formula & symmetry & case & theory & remark & formation energy [eV/atom] \\
\hline
Ca$_5$Pt$_2$ & C2/c & - & r2SCAN+SOC & doubtful: it includes the strain energy of another functional's geometry & -0.71 \\
SrCaHfBiO$_6$ & Cm & - & optPBE-vdW & doubtful: it includes the strain energy of another functional's geometry & -2.79 \\
Ta3Nb2N5 & P-6m2 & - & DFT (PBEsol) & - & -1.33 \\
ZnWN$_2$ & P6$_3$/mmc & - & r2SCAN+SOC & doubtful: it includes the strain energy of another functional's geometry & -0.39 \\
Y$_4$CoNi$_2$Ga & Pmm2 & - & WC & doubtful: it includes the strain energy of another functional's geometry & -0.40 \\
MgCd$_3$O$_4$ & Cmmm & - & DFT (PBEsol) & - & -1.44 \\
Pb$_4$Se$_3$Te & P2$_1$/m & - & DFT (r2SCAN) & - & -0.63 \\
CoPTe & P2$_1$/c & - & PET-OMat-S (machine-learned potential) & - & -0.32 \\
Mn$_4$FePtNi$_4$ & P4/m & - & DFT (r2SCAN) & - & -0.30 \\
Hf2IrPd & Cmcm & - & OFR2 & doubtful: it includes the strain energy of another functional's geometry & -0.86 \\
InAt3 & C2/m & sheet, 1 layer & DFT-LDA & doubtful: it includes the strain energy of another functional's geometry & -0.50 \\
Zn$_4$Ga$_6$AlIn$_5$ & C2/m & - & DFT (r2SCAN) & - & 0.15 \\
Ag5Sn & R32 & - & DFT (r2SCAN) & - & 0.01 \\
Co$_2$Pt$_6$Cu$_5$Ni$_3$ & C2 & - & hybrid DFT (HSE06) & doubtful: it includes the strain energy of another functional's geometry & -0.23 \\
SnSiBi$_2$Te$_6$ & P31m & - & rev-vdW-DF2 & - & -0.15 \\
In$_2$GaP$_3$ & Cm & - & hybrid DFT (HSE06) & - & -0.37 \\
In2Ga2S3Se3 & R3 & - & N12 & - & -0.39 \\
LaSiO$_3$F & P$\bar{6}$2m & - & DFT (PBEsol) & - & -3.13 \\
InGa$_3$Al$_4$Sb$_8$ & C2 & - & DFT (r2SCAN) & - & -0.24 \\
K3ScTa2O9 & P-3m1 & - & DFT-LDA & doubtful: it includes the strain energy of another functional's geometry & -2.99 \\
Mg$_4$PtSn & R$\bar{3}$m & - & PET-MAD-S 1.6 (machine-learned potential) & - & -0.42 \\
SrHOBr & P6$_3$mc & - & DFT (r2SCAN) & - & -2.25 \\
KSrBi & P6$_3$/mmc & - & r2SCAN+D3(BJ)-ATM+SOC & doubtful: it includes the strain energy of another functional's geometry & -0.88 \\
Sc$_2$Mo$_2$BC$_2$ & P1 & - & DFT-LDA & doubtful: it includes the strain energy of another functional's geometry & -0.39 \\